Simulation summary

Crystal, Symmetry, Functional, Permittivity at 633 nm (ε1), Permittivity at 633 nm (ε2)
Pd2CuZn3Ga3, P-62m, r2SCAN, -12, 26
Ba-Ir-Pd-Ga compound BaIrPd2Ga4, #166, r2SCAN, -1.6, 14
UIr3, Pm-3m, r2SCAN, 8.4, 21
Ti2MnCoPt2Ga2, #115, r2SCAN, 10, 19
Ti-Ni-Ga compound Ti3Ni4Ga, #123, r2SCAN, 9.7, 14
Sc-Mg-Pd compound ScMgPd, #63, r2SCAN, -4.2, 11
palladium platinum telluride (Pd4Pt4Te), #139, r2SCAN, -19, 25
lanthanum gallium silicide (La8Ga2Si), #12, r2SCAN, -6.9, 26
Cu-Ag-Sn compound Cu4AgSn, #216, r2SCAN, -15, 22
yttrium palladium gallium germanide (Y3Pd2Ga3Ge), #189, r2SCAN, -4.6, 25
Hf-Ti-Ni compound Hf2TiNi2, #71, r2SCAN, -6.0, 23
Ag-Au-Zn compound AgAu4Zn8, #25, r2SCAN, -17, 20